Calculated properties

crystal & system & theory & remark & IIR per cell (E ⊥ surface) [km/mol] \\
\hline
α-cristobalite SiO2(101) with 4.9 single silanols per nm² & band of the Si-O stretch of OH bonded to Si (mixed with the bend of OH bonded to Si; motion of the slab's own bonds; 6 modes per cell) at the reacting site before the step O-SiMe3* + Si2Cl6 → O-Si(SiCl3)Cl2* + SiMe3Cl (earlier: SiMe3(NMe2) binds at O-H and loses NMe2 as HNMe2; SiCl3 = trichlorosilyl), 1.6 nm² cell & PBEsol & not checked against measurements & 380 \\